Calculated properties

We ran r2SCAN+U on FeMoO4Br [P4/nmm] and found that its net magnetic moment is 0.00 μB per atom.
We ran hybrid DFT (HSE06) on Mn1 O5 V4 [C2/m] and found that its band gap by HSE06 is 2.59 eV.
When As2 Mn5 Se2 [Cccm] is calculated with DFT (r2SCAN), the net magnetic moment is 0.00 μB per atom.
We ran PBEsol+DMFT at 600 K on I1 Na2 Ni1 O6 [C2/c] and found that its magnetic ions' share of the states at the poorer edge of that gap is 47 %.
When KAu [Cmcm] is calculated with DFT (PBE), the net magnetic moment is 0.00 μB per atom.
We ran r2SCANh on Cu1 F1 Sr1 Te1 [P4/nmm] and found that its calculated least direct gap is 2.51 eV, its density is 5.97 g/cm³ and its energy above competing phases is -7 meV/atom.
When Au1 Br4 Co1 Se2 [Fdd2] (gap: HSE06, wavelength: 589, thickness: 500) is calculated with an independent-particle absorption spectrum (r2SCAN+rVV10, shifted to HSE06's gap), the calculated height of the onset of absorption above the band gap is 0.11 eV, the refractive index at 589 nm is 3.43 and the birefringence at 589 nm is 1.479.
When Be1 Li1 Sb1 [P63mc] is calculated with DFT (r2SCAN), the calculated band gap is 1.13 eV.